DFT results

1. LuLaTe6, sheet: DFT-PBE (remark: doubtful) work function 4.96 eV
2. zinc-blende CdS (space group F-43m), +1% uniaxial strain along [001]: DFT (r2SCAN) energy relative to the unstrained cell 0.174 meV/atom, uniaxial stress, positive in tension 0.272 GPa
3. NbZr2SiO8 (space group #65): DFT-PBE (remark: doubtful) density of states within about 0.4 eV of the Fermi level 0.214 states/eV per atom
4. ZnCd2Te3 (space group #156), -3.6% biaxial strain in the (0001) plane, other dimensions held: DFT-PBEsol energy relative to the unstrained cell 29.04 meV/atom, mean in-plane stress, positive in tension -4.182 GPa
5. TiSiC2 (space group #186), +3% uniaxial strain along [0001], other dimensions held: DFT-PBE (remark: doubtful) static dielectric constant 20.2
6. Ni8PdFe2Mn (space group #99), +0.75% uniaxial strain along [001]: DFT-PBE mean transverse strain -0.268 %
7. NbVSiN (space group #160), at 6 GPa: DFT-PBEsol volume 12.0 Å³ per atom
8. Al3PAs2 (space group #44): RPBE (remark: without LO-TO splitting) highest zone-center phonon frequency 409 cm⁻¹
9. fcc Ta: DFT (LDA) density of states within about 0.2 eV of the Fermi level 1.181 states/eV per atom, mean Fermi velocity 5.952 10⁵ m/s
10. CsGeBrI2 (space group #8): WC hole mass (harmonic mean over directions) 0.106 m_e
11. Cr4N3 (space group #139): DFT-PBEsol (remark: doubtful) density 6.698 g/cm³, mean distance to the nearest neighbour 1.973 Å, lattice constant a 3.975 Å, lattice constant c 7.846 Å, mean distance from the Cr site to its first shell of neighbours 1.986 Å
12. Al3ScZn2O8 (space group #166), +1.6% biaxial strain in the (0001) plane, other dimensions held: hybrid DFT (HSE06) theoretical smallest direct gap 5.260 eV